DFT results

With r²SCAN, we obtain for Y₃Pt₂ (R3̄) a width of the photon-energy range with hyperbolic dispersion of 0.00 eV and an average interband ε₂ between 800 and 2500 nm of 42.